Crystal; Space group; Method; Mean atomic volume of the MLFF-optimized structure [Å3/atom]; MLIP formation energy (MLIP-relaxed structures) [eV per atom]; Formation energy with respect to competing phases, with relaxations and energies from the same ML interatomic potential [meV atom⁻¹]
LiFe2OF5; Cm; the learned potential PET-OMATPES, at its own relaxed structure and not DFT's; 11.86; -2.441; 100
TlPbCuO2; C2/m; the learned potential PET-MAD, at its own relaxed structure and not DFT's; 22.14; -0.752; 103
Mn3Cr2O8; C2/m; the learned potential PET-OMATPES, at its own relaxed structure and not DFT's; 10.47; -2.177; 51
CsBiTh2S6; C2/m; the learned potential PET-MAD, at its own relaxed structure and not DFT's; 36.61; -1.700; 69